{"compound": "ordered Sn0.125Ge0.75Si0.125", "space_group": "P3m1", "method": "HSE06 hybrid DFT", "calculated band gap [eV]": 0.00}